Simulation summary

- KTlTe$_{2}$ (space group No. 166): r²SCAN+rVV10 magnetization M 0.00 μB/atom
- PbGaI$_{5}$ (space group No. 85): r²SCAN+rVV10 magnetization M 0.00 μB/atom
- Ni$_{2}$PtIn$_{5}$ (space group No. 166): r2SCAN magnetization M 0.00 μB/atom
- Zr5Si3C (space group P63/mcm): r2SCAN magnetization M 0.00 μB/atom
- LiTaS$_{2}$ (space group No. 160): r2SCAN magnetization M 0.00 μB/atom
- AlTaO4 (space group P-421m): r2SCAN magnetization M 0.00 μB/atom
- Ca$_{3}$GaN$_{3}$ (space group No. 44): r2SCAN magnetization M 0.00 μB/atom
- IrB (space group P-6m2): r²SCAN+rVV10 magnetization M 0.00 μB/atom
- La$_{3}$H$_{8}$ (space group No. 71): r²SCAN+rVV10 magnetization M 0.00 μB/atom
- CsBO(OH)2 (space group P4bm): r2SCAN magnetization M 0.00 μB/atom
- NaZrS$_{2}$ (space group No. 194): PBE magnetization M 0.00 μB/atom
- ThAsTe (space group P4/nmm): r²SCAN+rVV10 magnetization M 0.00 μB/atom